Computed values

Al4GeN6Zn in Cm, no. 8, substitutional C impurity at the N site (CN) (site 4 of 4), 1 in every 18 substituted by r2SCANh -> computed width of the largest electronic gap close to EF 2.257 eV, computed occupied-unoccupied gap 1.880 eV, total spin magnetic moment of the cell 1 Bohr magnetons, largest single-site spin moment (m_max) 0.432 Bohr magnetons